trigonal Ba$_2$H$_3$At (P-3m1, no. 164)
functional: r2SCAN
first-neighbor distance r(Ba–H): 2.64 Å
nearest-neighbour spacing d(H–H): 2.86 Å
first-neighbor distance r(Ba–At): 3.73 Å

orthorhombic FePO$_4$ (Pna2$_1$, no. 33)
functional: r²SCAN+U shifted to the HSE06 gap
n (E ∥ a, λ = 589 nm): 1.67
refractive index at 589 nm for light polarized along b: 1.67
index of refraction for c-polarized light (589 nm): 1.68
experiment: FePO4 (heterosite, Pnma): refractive index 1.91 (at 589 nm, greatest principal value, natural mineral, may contain Mn); FePO4 (phase not stated): refractive index 1.75 (at 589 nm, middle principal value)

orthorhombic Ga$_3$RhSr$_4$ (Pmm2, no. 25)
functional: r2SCAN
bulk modulus B$_0$: 34 GPa

hexagonal MgCaSi (P-62m, no. 189)
functional: r2SCAN
valence-band hole effective mass within the ab plane: 0.70 m₀
m$_h$* along c: 0.12 m₀

monoclinic MnAgTe$_2$ (P2$_1$/m, no. 11)
functional: r²SCAN+rVV10
Fermi-level density of states g(E$_F$) in the presence of SOC: 0.42 per eV per atom

monoclinic Np$_2$CdCs$_2$S$_6$ (C2/m, no. 12), 237Np nuclear gamma resonance (NGR) spectrum
functional: r²SCAN+rVV10
δ$_{IS}$ (Np, rel. to NpAl$_2$): -4 mm/s

tetragonal GaRh$_6$Cr (P4/mmm, no. 123)
functional: r2SCAN
second-order elastic constant C$_{11}$: 351 GPa
second-order elastic constant C$_{12}$: 182 GPa
second-order elastic constant C$_{13}$: 187 GPa
second-order elastic constant C$_{33}$: 333 GPa
second-order elastic constant C$_{44}$: 152 GPa
second-order elastic constant C$_{66}$: 158 GPa

rhombohedral FeMn$_3$Te$_6$ (R3, no. 146)
functional: r2SCAN
principal component of the electric field gradient at the iron site: 2.41 ×10²¹ V/m²
(V$_{xx}$ − V$_{yy}$)/V$_{zz}$ at the Fe site: 0.00